{"compound": "bare (0001)-oriented cobalt surface", "system": "surface Co atom (bonded to 9 Co, and to O of the adsorbate; 0.1 Å above the adsorbate-free surface's top heavy atom; one of 3 alike) beside intact adsorbed CF3COOH, θ = 1.19 nm⁻²", "method": "RPBE ΔSCF on r2SCAN+rVV10 geometries", "remark": "its lab check passed, but had no case like this; about the mean of a spin-split line", "Co 2p3/2 binding energy shift relative to the substrate peak [eV]": -0.21}